Relaxed structures from a DFT study of interstitial H near the interface of orthorhombic HfO2(100) on amorphous SiO2

They can include metastable forms and reference structures, such as a clean host or a free molecule. Learned potentials proposed many of the starting structures, and made any amorphous part.

A periodic cell (HHf100O348Si74, charge -1), relaxed in HSE06:
523
Lattice="11.312 11.2991 0 -11.2096 11.2991 0 0 0 25.829" pbc="T T T"
O -0.085 10.233 0.039
O -1.57 19.28 0.003
O -0.067 21.545 0.03
O 2.886 6.013 0.148
O 6.759 12.419 0.076
O 4.947 7.65 0.223
O -6.35 7.686 0.223
O -4.485 12.378 0.164
O 2.909 17.336 0.162
O 0.347 6.775 0.314
O -4.035 8.861 0.264
O 7.239 8.863 0.295
O -1.929 13.214 0.296
O 9.296 13.225 0.259
O 0.375 18.066 0.334
O -8.837 10.937 0.393
O 2.457 10.925 0.384
O -6.334 15.45 0.425
O 4.911 15.47 0.433
Hf -2.187 4.113 0.92
Hf 1.088 4.963 0.935
Hf -8.816 13.138 0.947
Hf 2.465 13.147 0.944
Hf -2.132 15.42 0.949
Hf 1.137 16.259 0.944
Hf -7.733 9.32 1.11
Hf 3.558 9.296 1.069
Hf -0.004 8.58 1.184
Hf 6.8 10.746 1.198
Hf 0.041 19.89 1.172
Hf 4.623 5.88 1.284
Hf -4.451 10.689 1.282
Hf 5.955 14.107 1.313
Hf 4.662 17.202 1.275
Hf -3.064 7.389 1.386
Hf -0.775 11.916 1.432
Hf 10.443 11.934 1.402
Hf -5.33 14.093 1.357
Hf -3.011 18.686 1.404
O 8.737 10.715 1.74
O -0.393 3.703 1.831
O -2.495 10.718 1.756
O -6.99 12.91 1.794
O 4.288 12.911 1.779
O -0.343 15.003 1.845
O -4.714 6.212 1.872
O 1.86 8.438 1.89
O -4.652 17.485 1.877
O 1.888 19.74 1.917
O 0.925 1.102 2.436
O 2.014 3.401 2.433
O -5.948 10.064 2.422
O 5.347 10.07 2.382
O -3.539 14.625 2.42
O 7.728 14.643 2.411
O 2.07 14.701 2.433
O -1.374 7.916 2.544
O 1 12.398 2.453
O -1.308 19.207 2.545
O -2.409 5.607 2.566
O 4.157 7.894 2.64
O -2.35 16.892 2.575
O 3.219 5.576 2.656
O -7.119 7.894 2.651
O -0.258 10.196 2.671
O -4.749 12.322 2.732
O 6.53 12.338 2.687
O 3.278 16.875 2.66
O -0.231 21.504 2.659
O 0.722 6.131 2.938
O 7.5 8.592 3.023
O -3.781 8.658 2.978
O -8.25 10.694 3.011
O 3.032 10.69 3.022
O -5.916 15.299 3.035
O 5.356 15.293 3.035
O 0.779 17.41 2.952
O -1.501 1.636 3.098
O -1.438 12.928 3.112
Hf 0.257 2.843 3.593
Hf -4.23 5.1 3.625
Hf 2.42 7.304 3.6
Hf -6.619 11.816 3.603
Hf 4.661 11.822 3.578
Hf 0.319 14.143 3.606
Hf -4.177 16.4 3.638
Hf 2.461 18.595 3.612
Hf -2.017 9.666 3.702
Hf 9.232 9.66 3.696
Hf 5.642 8.565 3.949
Hf 3.419 4.063 4.008
Hf -0.996 6.282 4.001
Hf -5.626 8.56 3.96
Hf -10.015 10.841 3.961
Hf 1.273 10.839 3.97
Hf -3.284 13.112 4.015
Hf 7.97 13.119 4
Hf 3.485 15.356 3.999
Hf -0.94 17.58 4.007
O -0.958 4.228 4.513
O -5.453 6.505 4.479
O 5.803 6.503 4.48
O 1.256 8.754 4.502
O -3.187 11.062 4.53
O 8.066 11.063 4.516
O -7.723 13.271 4.464
O 3.541 13.261 4.456
O -0.905 15.524 4.521
O 1.302 20.059 4.505
O 0.509 1.289 5.006
O -1.726 8.078 5.04
O -6.215 10.32 5.019
O 5.051 10.323 5.004
O 0.567 12.586 5.014
O -3.933 14.859 5.05
O 7.329 14.864 5.046
O -1.673 19.377 5.042
O 2.739 5.809 5.107
O 2.797 17.102 5.11
O 1.67 3.539 5.212
O -2.822 5.811 5.199
O -7.331 8.053 5.243
O 3.931 8.055 5.237
O -0.582 10.34 5.247
O 1.728 14.836 5.208
O -2.772 17.107 5.198
O -0.539 21.643 5.238
O -5.051 12.596 5.311
O 6.207 12.602 5.288
O 0.171 6.513 5.72
O -4.334 8.796 5.677
O 6.921 8.798 5.683
O 2.456 11.045 5.716
O -8.806 11.051 5.704
O 9.178 13.326 5.745
O -6.556 15.552 5.718
O 4.709 15.55 5.717
O 0.229 17.814 5.718
O -2.079 13.323 5.754
Hf 0.074 8.597 6.25
Hf 0.122 19.9 6.246
Hf -2.195 4.075 6.272
Hf 4.552 6.324 6.259
Hf -4.435 10.852 6.267
Hf 6.822 10.857 6.254
Hf -8.92 13.092 6.257
Hf 2.348 13.092 6.256
Hf -2.141 15.372 6.277
Hf 4.606 17.621 6.26
Hf 1.354 5.114 6.644
Hf -3.175 7.398 6.58
Hf -7.629 9.642 6.596
Hf 3.637 9.639 6.595
Hf -0.887 11.926 6.596
Hf 10.366 11.929 6.589
Hf -5.38 14.169 6.65
Hf 5.886 14.169 6.644
Hf 1.41 16.41 6.641
Hf -3.128 18.698 6.575
O -4.862 6.208 7.107
O 1.91 8.523 7.131
O -4.815 17.504 7.106
O 1.961 19.823 7.126
O -0.37 3.962 7.164
O -2.622 10.79 7.167
O 8.635 10.789 7.156
O -7.105 13.039 7.182
O 4.165 13.036 7.176
O -0.313 15.258 7.162
O 0.821 1.135 7.572
O -1.399 7.93 7.627
O -5.872 10.204 7.633
O 5.391 10.205 7.628
O 0.879 12.433 7.576
O -1.351 19.228 7.622
O 3.138 5.642 7.675
O -3.606 14.724 7.699
O 7.658 14.728 7.7
O 3.194 16.94 7.675
O -2.517 5.666 7.821
O -7 7.945 7.837
O 4.259 7.944 7.838
O -0.266 10.173 7.802
O -2.467 16.961 7.811
O -0.218 21.472 7.788
O 1.975 3.379 7.917
O -4.717 12.454 7.949
O 6.55 12.455 7.935
O 2.036 14.675 7.906
O 0.762 6.237 8.34
O -3.761 8.531 8.323
O 7.497 8.525 8.323
O 0.817 17.535 8.332
O -1.526 1.739 8.412
O -8.197 10.78 8.357
O 3.068 10.776 8.362
O -1.47 13.035 8.415
O -5.977 15.237 8.416
O 5.291 15.239 8.411
Hf 9.188 9.695 8.848
Hf 0.174 2.87 8.923
Hf -4.342 5.194 8.889
Hf 2.495 7.394 8.859
Hf -2.068 9.695 8.859
Hf -6.494 11.935 8.932
Hf 4.774 11.934 8.925
Hf 0.237 14.163 8.921
Hf -4.292 16.49 8.886
Hf 2.547 18.697 8.853
Hf -10.047 10.778 9.124
Hf 1.222 10.773 9.133
Hf -1.092 6.389 9.172
Hf -1.041 17.687 9.157
Hf 3.409 4.013 9.334
Hf -5.582 8.668 9.27
Hf 5.678 8.663 9.271
Hf -3.309 13.207 9.327
Hf 7.947 13.214 9.326
Hf 3.465 15.318 9.327
O 1.205 8.723 9.649
O 1.255 20.025 9.633
O -5.585 6.574 9.671
O 5.671 6.569 9.673
O -0.986 4.323 9.826
O -0.935 15.62 9.809
O -3.019 11.209 9.946
O 8.241 11.213 9.939
O -7.698 13.243 9.98
O 3.572 13.247 9.968
O 0.624 1.215 10.081
O 0.692 12.511 10.081
O 2.715 5.804 10.238
O -1.699 8.13 10.218
O -6.115 10.43 10.219
O 5.145 10.428 10.218
O 2.771 17.11 10.231
O -1.653 19.428 10.204
O -0.593 10.335 10.342
O -0.55 21.634 10.318
O -2.881 5.943 10.386
O -3.936 14.989 10.38
O 7.322 14.998 10.388
O -2.833 17.239 10.367
O -7.394 8.167 10.507
O 3.867 8.161 10.512
O 1.595 3.518 10.617
O -5.051 12.743 10.598
O 6.208 12.745 10.584
O 1.651 14.824 10.596
O -4.288 8.913 10.944
O 6.967 8.913 10.943
O -0.001 6.53 11.009
O -6.576 15.584 11.033
O 4.684 15.589 11.028
O 0.05 17.831 10.989
O -2.164 2.195 11.134
O -9.024 10.803 11.091
O 2.26 10.806 11.104
O -2.1 13.488 11.132
Hf 4.435 6.372 11.417
Hf 0.119 8.625 11.422
Hf 4.491 17.68 11.412
Hf 0.168 19.926 11.4
Hf -2.262 4.254 11.489
Hf -9.066 12.839 11.492
Hf 2.221 12.841 11.485
Hf -2.202 15.546 11.463
Hf -4.558 10.915 11.64
Hf 6.698 10.921 11.637
Hf 9.981 11.696 11.641
Hf -1.269 11.698 11.663
Hf 1.217 5.233 11.848
Hf -3.063 7.525 11.828
Hf 1.28 16.549 11.827
Hf -3.013 18.82 11.81
O -4.905 6.336 12.135
Hf -5.333 14.322 12.078
Hf 5.941 14.337 12.076
O -4.855 17.623 12.132
O 1.81 8.2 12.28
Hf -7.945 9.464 12.288
Hf 3.333 9.457 12.292
O 1.856 19.497 12.268
O -0.466 3.962 12.521
O -0.393 15.268 12.491
O 0.262 1.463 12.585
O -2.835 11.046 12.569
O 8.426 11.036 12.558
O 0.341 12.77 12.583
O 3.001 5.77 12.81
O 3.053 17.09 12.799
O -1.342 19.435 12.843
O -1.393 8.141 12.866
O -0.316 10.273 12.922
O -7.769 12.26 12.927
O 3.512 12.3 12.938
O -2.458 17.066 12.949
O -0.257 21.566 12.882
O -2.513 5.778 12.988
O -6.104 10.33 13.032
O 5.159 10.352 13.046
O -6.667 7.709 13.136
O 4.602 7.701 13.14
O -5.156 12.541 13.1
O 6.123 12.555 13.087
O 1.956 14.567 13.235
O -3.768 15.069 13.184
O 7.498 15.084 13.202
O 1.853 3.243 13.274
Si 0.24 2.832 13.424
Si 0.345 14.158 13.387
Si -5.187 7.198 13.547
Si 6.083 7.185 13.546
O -3.998 8.237 13.524
O 7.271 8.223 13.518
O -6.709 14.673 13.543
O 4.598 14.721 13.55
Si -6.45 11.775 13.742
O 0.854 17.125 13.749
O 0.803 5.815 13.767
Si 4.829 11.806 13.754
Si -0.947 9.229 14.009
Si -0.898 20.536 13.973
Si -3.481 5.127 14.143
Si -3.417 16.411 14.105
O -8.554 9.832 14.164
O 2.724 9.821 14.166
Si 2.283 6.083 14.305
Si 2.329 17.411 14.291
Si 3.142 3.465 14.367
Si 3.227 14.809 14.35
O -4.822 5.98 14.591
O -4.747 17.263 14.585
O 0.33 8.68 14.813
O -0.187 13.958 14.846
O 0.366 19.988 14.794
O -0.371 2.599 14.855
O -2.075 9.537 15.124
O 9.174 9.57 15.064
O 2.954 16.183 15.142
O 2.892 4.844 15.157
O 2.555 7.397 15.175
Si 1.9 8.884 15.17
O 2.59 18.719 15.174
Si 1.928 20.203 15.172
O -6.496 11.898 15.369
O 4.809 11.967 15.378
O -8.38 13.597 15.445
O -2.528 16.222 15.434
O -2.644 4.956 15.509
O 2.944 13.665 15.452
O -10.864 11.559 15.951
O 0.47 11.572 15.952
Si -0.279 1.719 16.218
Si -0.142 13.04 16.173
Si -7.153 13.049 16.333
Si 4.171 13.129 16.354
O -1.746 18.602 16.378
O -1.776 7.295 16.47
O -6.168 14.342 16.479
Si -2.055 8.888 16.626
O -1.689 12.821 16.57
O 5.182 14.397 16.555
Si -2.054 20.193 16.551
O 1.821 9.488 16.691
Si -1.829 17.021 16.67
O 1.826 20.804 16.693
Si -1.914 5.713 16.761
O 9.535 12.768 16.755
O -0.516 4.954 17.048
O -0.426 16.288 17.014
Si 0.591 10.44 17.134
Si 0.568 21.729 17.133
O 0.565 2.617 17.264
O 7.707 9.089 17.285
O 0.631 13.921 17.282
O -3.733 14.256 17.275
O -0.823 20.904 17.347
O -3.468 9.098 17.437
O -0.812 9.633 17.373
O 7.58 14.267 17.483
Si -5.193 14.758 17.693
O -7.592 12.641 17.844
O 3.663 12.722 17.838
Si -2.505 13.399 17.829
Si 6.109 14.791 17.829
O -2.617 16.793 18.043
Si -0.183 3.772 18.12
Si 8.766 13.356 18.059
Si -0.148 15.092 18.086
O -5.157 16.328 18.071
O -2.65 5.52 18.169
O 6.153 16.362 18.238
O -10.487 11.296 18.479
O 0.883 11.304 18.473
O -3.082 12.166 18.675
O -1.492 14.359 18.658
O -1.47 3.035 18.791
Si 7.101 8.846 18.799
Si -4.17 8.854 18.906
O 8.158 12.167 18.944
Si -3.934 17.017 18.908
O -5.675 13.944 18.997
Si -3.933 5.733 19.104
O 7.14 7.279 19.095
O 5.571 13.948 19.086
O -5.781 9.058 19.161
O 5.544 9.164 19.203
O 0.755 4.336 19.28
O -3.981 7.322 19.318
Si -7.014 13.102 19.307
Si 4.219 13.111 19.334
O 0.718 15.611 19.316
O 1.388 6.896 19.661
O 1.344 18.168 19.654
O 8.092 9.651 19.76
O -3.422 9.87 19.923
O 0.647 9.338 20.02
Si 0.403 10.912 19.966
Si -2.72 11.316 19.994
O 0.599 20.623 20.003
Si 0.386 22.207 19.988
O 4.527 11.734 20.075
O -6.59 11.797 20.124
O -1.149 11.183 20.151
Si 8.503 11.158 20.19
Si 1.224 5.435 20.333
O 10.097 11.258 20.334
O -7.938 13.952 20.349
O -8.187 8.738 20.362
O 3.171 8.743 20.428
O 3.335 13.982 20.396
O -3.764 16.34 20.358
Si 1.22 16.713 20.353
O -3.783 5.038 20.543
Si 1.601 19.508 20.525
Si 1.648 8.225 20.553
Si -6.583 8.798 20.567
Si 4.778 8.869 20.624
O 2.676 5.09 20.917
O 2.676 16.392 20.919
O -10.041 11.688 21.076
O 1.166 11.729 21.11
H 8.283 13.627 21.078
O -6.104 15.578 21.182
O 5.137 15.739 21.222
O -6.111 7.454 21.321
O 5.269 7.49 21.335
O -3.199 12.162 21.256
Si 3.583 3.874 21.404
Si 3.65 15.224 21.426
O 0.223 5.535 21.608
O 7.794 11.468 21.563
O 0.227 16.816 21.635
O -6.189 9.915 21.678
O 5.151 9.983 21.734
Si -6.519 11.478 21.711
Si 4.797 11.558 21.678
Si -4.611 15.897 21.654
Si 6.618 15.94 21.846
O 1.123 7.936 22.066
O 1.118 19.228 22.052
O 5.806 12.657 22.233
Si 7.455 13.053 22.177
O -3.922 14.561 22.226
Si -3.94 12.968 22.398
O -7.893 11.741 22.458
O 3.4 11.741 22.454
Si -9.476 11.944 22.547
O -5.441 12.393 22.484
Si 1.827 11.955 22.554
O 7.116 14.688 22.654
Si 0.485 6.622 22.787
O -4.71 17.047 22.788
Si 0.489 17.921 22.796
O -4.792 5.895 22.883
Si 5.501 7.026 22.864
Si -5.843 7.101 22.878
O 3.384 3.648 23.001
O 3.42 15.011 23.025
O 1.406 2.12 23.129
O 1.48 13.424 23.145
O 4.111 6.708 23.616
O -0.872 6.77 23.647
O -10.027 10.879 23.647
O 4.085 18.083 23.633
O -5.157 8.327 23.719
O 1.258 10.885 23.65
O 8.194 12.748 23.673
O -0.869 18.059 23.656
O 1.638 6.209 23.828
O 6.229 8.182 23.754
O -3.123 12.699 23.773
O 1.634 17.538 23.854
Si 2.517 2.839 24.109
Si 2.587 14.16 24.114
Si 2.845 6.954 24.628
Si 2.833 18.292 24.654
O -7.89 13.047 24.963
O 3.39 13.068 24.97
O 2.667 8.474 25.144
Si 7.95 13.263 25.135
Si -1.104 6.442 25.234
Si -5.42 8.725 25.235
Si 5.887 8.676 25.229
Si -10.13 11.079 25.228
Si 1.158 11.074 25.23
Si -1.07 17.735 25.246
O 2.642 19.806 25.187
Si -3.299 13.22 25.262
O 1.872 3.576 25.465
O -0.617 4.796 25.493
O 1.924 14.88 25.477
O -0.578 16.086 25.502
O 5.202 10.098 25.593
O -3.792 14.717 25.617
O 7.466 14.745 25.618
O 0.578 1.248 25.744
O -6.079 10.141 25.66
O -2.646 5.901 25.793
O -1.609 7.987 25.826
O 0.648 12.536 25.759
O -2.61 17.19 25.806
